{"compound": "TiMnAs", "space_group": "P6̄2m, No. 189", "method": "r²SCAN", "colour CIELAB (L*)": 76, "colour CIELAB (a*)": 1, "colour CIELAB (b*)": 4, "colour CIELAB (C*)": 4}
{"compound": "Ca₃Ga₄Ge₆", "space_group": "C2/m, No. 12", "method": "r²SCAN", "energy of formation [eV per atom]": -0.45}
{"compound": "Sr3Ag7Al2", "space_group": "R-3m", "method": "r²SCAN", "mean Bader basin volume (Sr) [Å³]": 20.2, "mean Bader basin volume (Ag) [Å³]": 25.5, "mean Bader basin volume (Al) [Å³]": 13.9}
{"compound": "MgGaF6", "space_group": "Fm-3m", "method": "r²SCAN", "mean Bader charge (Mg) [e]": 1.81, "mean Bader charge (Ga) [e]": 2.25, "mean Bader charge (F) [e]": -0.68}
{"compound": "Ba₂MgNpS₅", "space_group": "Cmc2₁, No. 36", "method": "r²SCAN+rVV10", "electron density of states mass [m_e]": 11, "effective density of conduction states at 300 K [per cm³]": 9.2e+20, "distance to the next conduction band of its spin [eV]": 0.00, "hole mass [m_e]": 6.6, "hole density of states mass [m_e]": 7.0, "effective density of valence states at 300 K [per cm³]": 4.6e+20}
{"compound": "BiMgPtO₆", "space_group": "P4₂nm, No. 102", "method": "r²SCAN", "mean Bader basin volume (Bi) [Å³]": 13.1, "mean Bader basin volume (Mg) [Å³]": 4.6, "mean Bader basin volume (Pt) [Å³]": 11.7, "mean Bader basin volume (O) [Å³]": 12.8}
{"compound": "GdYO₂S", "space_group": "P3m1, No. 156", "method": "r²SCAN", "mean Bader basin volume (Gd) [Å³]": 15.1, "mean Bader basin volume (Y) [Å³]": 13.1, "mean Bader basin volume (O) [Å³]": 14.4, "mean Bader basin volume (S) [Å³]": 27.0}
{"compound": "Cs3NaPb4", "space_group": "Cmcm", "method": "r²SCAN shifted to the HSE06 gap", "computed onset above band gap [eV]": 0.22, "onset of direct absorption at 10 per μm [eV]": 1.24, "direct absorption at 589 nm [per μm]": 38, "efficiency of an ideal solar cell 0.5 μm thick by direct absorption [%]": 24.3}
{"compound": "DyMg3", "space_group": "Fm-3m", "method": "r²SCAN", "energy of formation [eV per atom]": -0.10}
{"compound": "Ca₄AuN₂", "space_group": "Cmcm, No. 63", "method": "r²SCAN", "permittivity at 633 nm (ε1)": 6.5, "permittivity at 633 nm (ε2)": 6.2}
{"compound": "C5H12ClGaO", "space_group": "P21/c", "method": "r²SCAN+rVV10", "mean Bader basin volume (Ga) [Å³]": 11.2, "mean Bader basin volume (H) [Å³]": 7.2, "mean Bader basin volume (C) [Å³]": 9.7, "mean Bader basin volume (O) [Å³]": 12.9, "mean Bader basin volume (Cl) [Å³]": 34.2}
{"compound": "Lu₂MnTiO₆", "space_group": "P2₁/c, No. 14", "method": "r²SCAN+U", "volume [Å³ per atom]": 11.4}
{"compound": "NaLi₂NpS₄", "space_group": "I4̄m2, No. 119", "method": "r²SCAN", "net moment [μB per atom]": 0.00}
{"compound": "Sr2LaSbO6", "space_group": "R-3", "method": "r²SCAN", "bulk over shear modulus": 2.55, "longitudinal sound speed [km/s]": 5.76, "transverse sound speed [km/s]": 2.92, "mean sound speed [km/s]": 3.27, "Debye temperature [K]": 393, "minimum lattice thermal conductivity [W/(m K)]": 1.0}
{"compound": "Ti2GaC", "space_group": "R-3m", "method": "r²SCAN", "electrons per atom (filled shells, C 2p)": 3.4, "band centre from the Fermi level (filled shells, C 2p) [eV]": -3.56}
{"compound": "V₂MoSn", "space_group": "P4/mmm, No. 123", "method": "r²SCAN", "unscreened plasma energy of free electrons [eV]": 3.63, "lowest plasmon [eV]": 19.43, "sunlight absorbed by an opaque piece [%]": 43, "daylight through a 10 nm film [%]": 15, "width of hyperbolic range [eV]": 0.00, "mean interband ε2 from 800 to 2500 nm": 36}
{"compound": "LaScGa₆", "space_group": "P4/mmm, No. 123", "method": "r²SCAN", "quadrupole coupling size (Sc) [MHz]": 9.05, "highest NQR line (Sc) [MHz]": 1.94}
{"compound": "Gd₂CoSiI₂", "space_group": "P3m1, No. 156", "method": "r²SCAN+rVV10", "magnetisation [T]": 0.98, "spin polarisation at Fermi level [%]": 46}
{"compound": "Nd3Zn11", "space_group": "Immm", "method": "r²SCAN", "reflectance (450 nm) [%]": 59, "reflectance (550 nm) [%]": 57, "reflectance (633 nm) [%]": 61, "reflectance (650 nm) [%]": 61}
{"compound": "Ca₂HgF₆", "space_group": "Immm, No. 71", "method": "HSE06", "computed band gap [eV]": 5.09}
{"compound": "Hf₃CrAl₃Ge₂", "space_group": "P6̄2m, No. 189", "method": "r²SCAN", "remark": "metallic, and in good metals electrons carry most of the heat", "bulk over shear modulus": 1.86, "longitudinal sound speed [km/s]": 5.04, "transverse sound speed [km/s]": 2.82, "mean sound speed [km/s]": 3.14, "Debye temperature [K]": 364, "minimum lattice thermal conductivity [W/(m K)]": 0.90}
{"compound": "KOsONBr5", "space_group": "P-1", "method": "r²SCAN+rVV10", "volume [Å³ per atom]": 28.8}
{"compound": "V₄W₃Cr₂", "space_group": "C2/m, No. 12", "method": "r²SCAN", "electrons per atom (filled shells, V 3d)": 3.9, "band centre from the Fermi level (filled shells, V 3d) [eV]": -1.60, "electrons per atom (filled shells, W 5d)": 5.0, "band centre from the Fermi level (filled shells, W 5d) [eV]": -2.45, "electrons per atom (filled shells, Cr 3d)": 5.2, "band centre from the Fermi level (filled shells, Cr 3d) [eV]": -1.72}
{"compound": "Ta₅Mo", "space_group": "C2/m, No. 12", "method": "r²SCAN", "states at Fermi level with spin-orbit coupling [per eV per atom]": 1.07}